DFT results

We ran PBEsol on Ge2LaRu2Si4Y (Amm2) and found that its compression modulus is 123 GPa.
We ran PET-OMat-S (machine-learned potential) on Al3P2As (I-4m2) and found that its compression modulus is 77 GPa.
We ran HSE06 on Sb2ScV2Zr (I4mm) and found that its compression modulus is 129 GPa.
When Ca2PdRh (Fm-3m) is calculated with PET-OMat-S (machine-learned potential), the compression modulus is 61 GPa.
We ran PBEsol on MoNbPdZr (F-43m) and found that its compression modulus is 191 GPa.
We ran HSE06 on Ge2Ti2Y (I4/mmm) and found that its compression modulus is 107 GPa.
When Hf5Ag (P4/mmm) is calculated with HSE06, the compression modulus is 107 GPa.
We ran LDA on Al2GeSSe3Sn (Cm) and found that its compression modulus is 46 GPa.
We ran MACE-MPA-0 (machine-learned potential) on InB3SbAs3 (Pm) and found that its compression modulus is 83 GPa.
When Cr2NbTa3 (P4/mmm) is calculated with PBEsol, the compression modulus is 217 GPa.
We ran PBEsol on In5P2Sb3 (I-4m2) and found that its compression modulus is 50 GPa.
We ran PBEsol on NbPt2Rh2TaZn2 (C222) and found that its compression modulus is 241 GPa.